DFT results

| Crystal | Theory | q_Hirshfeld(Mo) in product 1 [e] | r_Si–F (new bond in product 2) [angstrom] | Si–F Mayer bond order in the second product (new bond) | Hirshfeld partial charge q(Si) in the second product [e] |
|---|---|---|---|---|---|
| gas-phase abstraction pathway from MoOF4 + SiCl3 to MoOF3 + SiCl3F | ωB97X-D3(BJ) | 1.05 | 1.58 | 1.18 | 0.42 |